First-principles data

[r2SCAN+D3(BJ)] ZrMoS4 (zirconium molybdenum sulfide) [Pm]: electronic density of states near the Fermi level (within about 0.2 eV) = 0.572 states/eV per atom
[r2SCAN+SOC] η-AuSn4 [Ccce], [001] axis strained uniaxially by +0.8%: electronic density of states near the Fermi level (within about 0.2 eV) = 0.413 states/eV per atom, strain energy = 0.372 meV atom⁻¹, tension-positive uniaxial stress = 0.589 GPa
[PBEsol+SOC] Mn2OsSi [Pmmm], +2.4% biaxial strain in the (100) plane, other dimensions held (remark: doubtful): electronic density of states near the Fermi level (within about 0.2 eV) = 0.526 states/eV per atom, largest on-site spin moment = 2.810 μB, largest single-atom μ_orb (magnitude) = 0.046 μB
[DFT (PBEsol)] HfZnNiAl intermetallic [P63mc]: electronic density of states near the Fermi level (within about 0.2 eV) = 0.351 states/eV per atom, isotropic shear modulus μ (Hill approximation) = 76.23 GPa, aggregate Young's modulus Y (VRH) = 194.3 GPa, elastic constant C11 = 242.8 GPa, elastic constant C12 = 99.55 GPa, elastic constant C13 = 86.17 GPa
[HISS] LiCu6Ge (lithium copper germanide) [P-6m2]: electronic density of states near the Fermi level (within about 0.2 eV) = 0.193 states/eV per atom
[HSE03] Gd3GaC (gadolinium gallium carbide) [Pm-3m]: electronic density of states near the Fermi level (within about 0.2 eV) = 0.371 states/eV per atom, spin polarization near the Fermi level = -34.01 %, largest on-site spin moment = 7.026 μB
[DFT (PBEsol)] ZrInSe (zirconium indium selenide) [P4/nmm]: electronic density of states near the Fermi level (within about 0.2 eV) = 0.514 states/eV per atom, free-carrier plasma energy averaged over all directions = 4.264 eV, bare in-plane plasma frequency ω_p,ab = 5.029 eV, free-carrier plasma energy in the c direction = 1.992 eV, product of resistivity and electron mean free path, averaged over directions = 16.72 10⁻¹⁶ Ω m², basal-plane resistivity scaling figure of merit (ρ_0λ) = 12.93 10⁻¹⁶ Ω m²
[rVV10] GeTe [Cmc21], in the SiTe lattice: electronic density of states near the Fermi level (within about 0.2 eV) = 0.232 states/eV per atom, mean carrier speed at the Fermi energy = 4.337 10⁵ m/s
[HSE12s] SrPt2Al intermetallic [R-3m]: electronic density of states near the Fermi level (within about 0.2 eV) = 0.335 states/eV per atom, mean carrier speed at the Fermi energy = 7.159 10⁵ m/s
[DFT (LDA)] MnPd2Cu intermetallic [Fm-3m]: electronic density of states near the Fermi level (within about 0.2 eV) = 0.282 states/eV per atom, mean carrier speed at the Fermi energy = 5.984 10⁵ m/s, spin polarization near the Fermi level = 10.68 %, largest on-site spin moment = 3.778 μB
[HISS+SOC] TiIrGe (titanium iridium germanide) [F-43m]: electronic density of states near the Fermi level (within about 0.2 eV) = 0.945 states/eV per atom, mean carrier speed at the Fermi energy = 2.813 10⁵ m/s
[DFT (PBEsol)] costibite (CoSbS): electronic density of states near the Fermi level (within about 0.2 eV) = 0.188 states/eV per atom